DFT results

formula; case; method; remark; result
the gas-phase reaction MgCl → Mg + Cl; -; PBE0-D3(BJ); not checked against measurements; "ΔH_diss(298 K) of the bond 322.9 kJ mol⁻¹; ΔrS(298 K, 1 bar) 80 J/(mol K)"
gas-phase reaction BiMe2F → BiMe2 + F; -; PBE0-D3(BJ); not checked against measurements; "ΔH_diss(298 K) of the bond 410.8 kJ mol⁻¹; ΔrS(298 K, 1 bar) 129 J/(mol K)"
the gas-phase reaction Al(iPr-fmd)3 → Al(iPr-fmd)2 + iPr-fmd; iPr-fmd: N,N'-diisopropylformamidinato; ωB97M(2)//PBE0-D3(BJ); not checked against measurements; ΔH_diss(298 K) of the bond 479.7 kJ mol⁻¹
gas-phase reaction SiHMe(OEt)2 → SiHMe(OEt) + OEt; -; PBE0-D3(BJ); not checked against measurements; "ΔH_diss(298 K) of the bond 466.0 kJ mol⁻¹; ΔrS(298 K, 1 bar) 200 J/(mol K)"
the gas-phase reaction Ta(OH)4 → Ta(OH)3 + OH; -; PBE0-D3(BJ); not checked against measurements; "ΔH_diss(298 K) of the bond 433.0 kJ mol⁻¹; ΔrS(298 K, 1 bar) 144 J/(mol K)"
gas-phase reaction Si(NMe2)3(SH) → Si(NMe2)3 + SH; -; ωB97M-V//PBE0-D3(BJ); not checked against measurements; "ΔH_diss(298 K) of the bond 408.2 kJ mol⁻¹; reaction Gibbs free energy at 298 K and 1 bar 358 kJ mol⁻¹; reaction Gibbs free energy at 500 K and 1 bar 323 kJ mol⁻¹; reaction Gibbs free energy at 700 K and 1 bar 290 kJ mol⁻¹"
gas-phase reaction ZrF → Zr + F; -; ωB97M(2)//PBE0-D3(BJ); "not checked against measurements; a ground state's spin is unsure; spin-orbit coupling is treated only roughly"; ΔH_diss(298 K) of the bond 616.4 kJ mol⁻¹
gas-phase reaction Si(CH2SiMe3)(OMe)3 → Si(OMe)3 + CH2SiMe3; -; ωB97M(2)//PBE0-D3(BJ); -; ΔH_diss(298 K) of the bond 417.3 kJ mol⁻¹
gas-phase reaction Ir(MeCp)(C2H4)2 → Ir(MeCp)(C2H4) + C2H4; -; CCSD(T)//PBE0-D3(BJ); not checked against measurements; ΔH_diss(298 K) of the bond 199.1 kJ mol⁻¹
the gas-phase reaction YCp2(NHtBu) → YCp2 + NHtBu; -; PBE0-D3(BJ); not checked against measurements; "ΔH_diss(298 K) of the bond 370.9 kJ mol⁻¹; ΔrS(298 K, 1 bar) 197 J/(mol K)"
gas-phase reaction NiCl2(NHMe2) → NiCl2 + HNMe2; -; PBE0-D3(BJ); this method missed its lab check; "ΔH_diss(298 K) of the bond 137.3 kJ mol⁻¹; ΔrS(298 K, 1 bar) 141 J/(mol K)"
gas-phase reaction Mg(NHMe)2 → Mg(NHMe) + NHMe; -; ωB97M-V//PBE0-D3(BJ); not checked against measurements; "ΔH_diss(298 K) of the bond 314.1 kJ mol⁻¹; reaction Gibbs free energy at 298 K and 1 bar 266 kJ mol⁻¹; reaction Gibbs free energy at 500 K and 1 bar 231 kJ mol⁻¹; reaction Gibbs free energy at 700 K and 1 bar 196 kJ mol⁻¹"
the gas-phase reaction Ca(dmae)2 → Ca(dmae) + dmae; dmae: 2-dimethylaminoethoxo; r²SCAN-D4//PBE0-D3(BJ); not checked against measurements; ΔH_diss(298 K) of the bond 413.8 kJ mol⁻¹
the gas-phase reaction BiHMe2 → BiMe2 + H; -; CCSD(T)//PBE0-D3(BJ); not checked against measurements; ΔH_diss(298 K) of the bond 248.7 kJ mol⁻¹
gas-phase reaction MoCl5(NH2Me) → MoCl5 + MeNH2; -; r²SCAN-D4//PBE0-D3(BJ); this method missed its lab check; ΔH_diss(298 K) of the bond 115.1 kJ mol⁻¹
gas-phase reaction B(NMe2)2(OiPr) → B(NMe2)2 + OiPr; -; PBE0-D3(BJ); not checked against measurements; "ΔH_diss(298 K) of the bond 510.5 kJ mol⁻¹; ΔrS(298 K, 1 bar) 201 J/(mol K)"